DFT results

- Li3Zn14Ni13Si2O32 (space group #12): r²SCAN+U G-modulus 78 GPa, Young's modulus E 206 GPa
- La5CoS4 (space group #87): r2SCAN meta-GGA G-modulus 38 GPa, Young's modulus E 95 GPa
- Na2W3S4 (space group #148): r2SCAN meta-GGA G-modulus 35 GPa, Young's modulus E 88 GPa
- NaLiB12C2 (space group Imma): r2SCAN meta-GGA G-modulus 222 GPa, Young's modulus E 468 GPa
- τ-Ni23B6: r2SCAN meta-GGA G-modulus 97 GPa, Young's modulus E 256 GPa
- Cu3AuAl4O8 (space group #166): r2SCAN meta-GGA G-modulus 90 GPa, Young's modulus E 232 GPa
- Ta2Te (space group #129): r²SCAN+rVV10 G-modulus 29 GPa, Young's modulus E 77 GPa
- Ba2Ag5Ga3 (space group #115): r2SCAN meta-GGA G-modulus 18 GPa, Young's modulus E 49 GPa
- pyrochlore Lu2Sn2O7: r²SCAN+U G-modulus 105 GPa, Young's modulus E 267 GPa
- AgZn2GaTe4 (space group #121): r²SCAN+rVV10 G-modulus 21 GPa, Young's modulus E 56 GPa
- Li2ZnSnS4 (space group #31): r²SCAN+rVV10 G-modulus 19 GPa, Young's modulus E 51 GPa
- Ta3Se (space group #133): r²SCAN+rVV10 G-modulus 68 GPa, Young's modulus E 184 GPa
- BiInHf2Ti4O16 (space group P2/c): r²SCAN+rVV10 G-modulus 71 GPa, Young's modulus E 186 GPa
- NiPt2 (space group P63/mmc): r2SCAN meta-GGA G-modulus 81 GPa, Young's modulus E 218 GPa
- CuNO3 (space group #9): r²SCAN+U+rVV10 G-modulus 8 GPa, Young's modulus E 23 GPa
- VNiPt (space group #63): r2SCAN meta-GGA G-modulus 99 GPa, Young's modulus E 260 GPa